First-principles data

- GdPd<sub>2</sub>O<sub>4</sub> (space group I4<sub>1</sub>/a), neutral vacancy on the gadolinium sublattice (V<sub>Gd</sub>), 28-atom simulation cell: GGA-PBEsol (remark: doubtful) total spin moment m<sub>s</sub> of the cell 17.77 μB
- wolframite-type zinc molybdate, germanium-on-oxygen substitution (Ge<sub>O</sub>) (2-fold site), 6.25% Ge-doped: r²SCAN total spin moment m<sub>s</sub> of the cell 2 μB